Compound, Symmetry, Case, Theory, Remark, Result
w-AlN, -, "N-site As, charge +1, spin 1/2, about C3v symmetry, nucleus: Al with 4 N at 1.86 to 1.93 Å, 4.77 Å from the atom with the most spin, mean of 3 alike", PBEsol on HSE06 geometries, "the sign means little, as η is near 1", ²⁷Al quadrupolar coupling constant -5.73 MHz
alpha-Al2O3, -, "Cl-vacancy pair (Cl_O–V_Al), charge -1, spin 1/2, about C1 symmetry, nucleus: Al with 6 O at 1.82 to 1.99 Å, 1.93 Å from the atom with the most spin", HSE06, "the sign means little, as η is near 1", ²⁷Al quadrupolar coupling constant 3.02 MHz; ηQ 0.94
quartz (SiO2), P3_221, "Al-Cu pair (Al_Si–Cu_i), charge +1, spin 1/2, about C1 symmetry, nucleus: Al with 4 O at 1.67 to 1.81 Å, part of the defect, 2.73 Å from the atom with the most spin", r2SCAN on HSE06 geometries, "the sign means little, as η is near 1", ²⁷Al quadrupolar coupling constant -14.0 MHz
InGaZnO4, P2/m, "Al-O pair (Al_Zn–O_i), Ga and Zn ordered in rows, charge 0, spin 1/2, about C1 symmetry, nucleus: Al with 5 O at 1.79 to 1.87 Å, part of the defect, 1.79 Å from the atom with the most spin", DD-PBE0 on HSE06 geometries, this charge is never the stable one, ²⁷Al quadrupolar coupling constant 9.79 MHz; atomic spin population (Voronoi partitioning) -0.009 electrons
diamond cubic Si, Fd-3m, "Al on Si's site next to In on Si's site, charge -1, spin 1/2, about C3v symmetry, nucleus: Al with 3 Si at 2.39 to 2.40 Å and 1 In at 2.71 Å, part of the defect and with the most spin", HSE06, -, ²⁷Al quadrupolar coupling constant 13.3 MHz; ηQ 0.00; atomic spin population (Voronoi partitioning) 0.280 electrons; s-orbital spin population in the atom's PAW sphere 0.006 electrons; PAW-sphere p spin population of the atom 0.083 electrons; d-orbital spin population in the atom's PAW sphere 0.005 electrons
ordered Hf0.5Zr0.5O2, Pc, "Al-vacancy pair (Al_Zr–V_O), polar orthorhombic phase, Hf and Zr in alternate (001) planes, charge +2, spin 1/2, on the O site with 2 Hf and 2 Zr at a mean 2.19 Å, about C1 symmetry, nucleus: Al with 6 O at 1.92 to 1.98 Å, part of the defect, 1.95 Å from the atom with the most spin", r2SCAN on HSE06 geometries, -, ²⁷Al quadrupolar coupling constant 3.34 MHz; atomic spin population (Voronoi partitioning) -0.009 electrons
rutile TiO2, P42/mnm, "Al on Ti's site next to a vacancy of O, charge 0, spin 1/2, about C1 symmetry, nucleus: Al with 5 O at 1.76 to 1.95 Å, part of the defect, 2.87 Å from the atom with the most spin", PBEsol on HSE06 geometries, -, ²⁷Al quadrupolar coupling constant -8.99 MHz; atomic spin population (Voronoi partitioning) 0.002 electrons